DFT results

| Crystal | Space group | Method | Result |
|---|---|---|---|
| C4H10O6Zn | C2/c, no. 15 | r²SCAN+rVV10 | E_f -0.85 eV atom⁻¹ |
| AgCaScTe3 | P21/m, no. 11 | r²SCAN+rVV10 | Vzz at the Ag nucleus 2.34 ×10²¹ V/m²; EFG asymmetry (Ag) 0.77; Vzz at the Ca nucleus -1.26 ×10²¹ V/m²; EFG asymmetry (Ca) 0.62; abs(CQ) for Ca 1.24 MHz; highest Ca NQR frequency 0.255 MHz |
| Rb2PbSi3O9 | P63/m | r2SCAN | mean Bader effective charge QB of Rb 0.89 e; mean Bader effective charge QB of Pb 2.37 e; mean Bader effective charge QB of Si 3.32 e; mean Bader effective charge QB of O -1.57 e |
| C7H4N2O2Se | P21 | r²SCAN+rVV10 | NN C–H separation 1.08 Å; NN C–N separation 1.16 Å; NN O–N separation 1.22 Å; smallest carbon–carbon separation d_min 1.38 Å; NN C–Se separation 1.86 Å |
| SbTi2V | P42/mmc, no. 131 | r2SCAN | plasma frequency 2.40 eV; vF,rms 1.87 ×10⁵ m/s; λ × ρ0 17.3 ×10⁻¹⁶ Ω m²; smallest principal plasma frequency 2.31 eV; largest intraband plasma frequency 2.45 eV; best-axis ρλ 17.0 ×10⁻¹⁶ Ω m² |
| F6MnSn | R-3, no. 148 | r²SCAN+U | ⟨μ_spin(Mn)⟩ including induced moments 5 μB |
| NaHgAsO4 | Cmcm | r²SCAN shifted to the HSE06 gap | long-wavelength limit of the optical refractive index n∞ 1.87; high-frequency dielectric constant 3.49; index of refraction at 589 nm 1.91; static electronic birefringence 0.162; birefringence value (Δn) at λ = 589 nm 0.184; Abbe coefficient 26 |
| Cd2Hg2Se5Zn | I-4m2, no. 119 | r²SCAN+rVV10 | Vzz at the Cd nucleus -1.35 ×10²¹ V/m²; EFG asymmetry (Cd) 0.49; Vzz at the Zn nucleus 2.54 ×10²¹ V/m²; EFG asymmetry (Zn) 0.00; abs(CQ) for Zn 7.49 MHz; highest Zn NQR frequency 2.25 MHz |